DFT results

We ran PBEsol on a sheet of MoO3 (+1.5% biaxial strain in its plane) (remark: doubtful) and found that its longest Mo bond length in the first coordination shell is 2.175 Å.
When W5Mo (Cmmm) (-1% uniaxial strain along [100]) is calculated with PBE, the longest Mo bond length in the first coordination shell is 2.756 Å and the average transverse strain is 0.290 %.
When WMoIrCoCu4 (Amm2, orthorhombic) (biaxial ε∥ = +1%, (001) plane) is calculated with r2SCAN, the longest Mo bond length in the first coordination shell is 2.737 Å and the perpendicular strain ε⊥ along the (001) normal is -1.155 %.
When WMo (Cmme) (-2% biaxial strain in the (010) plane) is calculated with PBE, the longest Mo bond length in the first coordination shell is 2.763 Å and the perpendicular strain ε⊥ along the (010) normal is 1.804 %.
When Ta2WMo2 (Fmmm, orthorhombic) (+0.8% axial strain in the [001] direction) is calculated with PBEsol, the longest Mo bond length in the first coordination shell is 3.209 Å and the average transverse strain is -0.270 %.
When MoIrGe2 (P21) (-1.6% biaxial strain in the (001) plane) is calculated with r2SCAN, the longest Mo bond length in the first coordination shell is 3.129 Å.
We ran r²SCAN+D3(BJ) on TaMo3S8 (Imm2, orthorhombic) (biaxial ε∥ = +4.5%, (010) plane) and found that its longest Mo bond length in the first coordination shell is 2.450 Å and its perpendicular strain ε⊥ along the (010) normal is -1.324 %.
When NbW2Mo3 (C2/m, monoclinic) (biaxial ε∥ = +0.8%, (001) plane) is calculated with LDA, the longest Mo bond length in the first coordination shell is 2.745 Å and the perpendicular strain ε⊥ along the (001) normal is -0.639 %.